We ran r2SCAN meta-GGA on an In atom (with a share of the trapped electrons; neighbours O at 2.11, 2.18 and 2.23 Å; nearest metal In at 2.80 Å; 3.6 Å from the defect) at interstitial H (charge -1; as a hydroxyl; nearest metals Ga at 2.3 Å, Ga at 2.8 Å, In at 3.3 Å, In at 3.3 Å and In at 3.6 Å) in amorphous InGaZnO4 (cooled at 270 K/ps) (remark: a learned potential made the glass; metals trap two of the electrons, and in HSE06 such forms are almost never as stable as charge +1) and found that its Δn_s in the atomic sphere relative to the same atom without the defect is 0.17.
We ran rev-vdW-DF2//r²SCAN+rVV10 on CF₂ on amorphous SiO₂ with 4.1 OH/nm² (coverage 0.69 per nm², reacted: its C on 1 O and 1 Si, inserted into a surface bond, and in the surface 1 Si-O bond opened) (remark: the same calculation in r2SCAN+rVV10 missed its lab check; one small patch, and a learned potential made the glass; the surface is metastable, as it has a lower form; other products may be lower) and found that its E_ads for reactive adsorption from the gas phase (negative if exothermic) is -1.60 eV.